First-principles data

HSE06 ΔSCF on r²SCAN geometries run on α-Al2O3, fluorine-on-oxygen substitution next to a magnesium-on-aluminum substitution, charge 0, atom: F with 3 Al at 1.88 to 2.17 Å and 1 Mg at 1.98 Å, part of the defect (remark: such values missed their lab check, which had only other elements) finished: F 1s core-level binding energy shift relative to substitutional F on the O site in charge state +1 = -0.47 eV
HSE06 ΔSCF on r²SCAN+rVV10 geometries run on non-crystalline SiO2 carrying 4.1 OH per nm² of surface, F atom (bonded to Si of the surface; one of 2 alike) of reacted NF3 (split into FNO (with O from the slab, with no bond to the surface) and 2 × F (on Si)), coverage 0.69 per nm² (remark: not checked against measurements; one small patch, and a learned potential made the glass; the surface is metastable, as it has a lower form; other products may be lower) finished: ΔBE(F 1s) vs. F bonded to N in NF3(g) = -2.12 eV
HSE06 ΔSCF on r²SCAN+rVV10 geometries run on clean (-111)-oriented monoclinic HfO2 surface, F atom (bonded to Hf of the surface; F-surface Hf 2.03 Å) of reacted NF3 (split into NO (with O from the slab, with no bond to the surface) and 3 × F (on Hf)), coverage 0.76 per nm² (remark: not checked against measurements; other products may be lower) finished: ΔBE(F 1s) vs. F bonded to N in NF3(g) = -5.75 eV
PBEsol ΔSCF on r²SCAN+rVV10 geometries run on dimerized Si(100) (2×1) with a monolayer of Cl, one on each dimer atom, F atom (bonded to Hf; F-Hf 1.96 Å) of intact adsorbed HfF4, coverage 0.85 per nm² (remark: not checked against measurements; at best metastable, as a reacted form is lower) finished: ΔBE(F 1s) vs. F bonded to Hf in HfF4(g) = -2.61 eV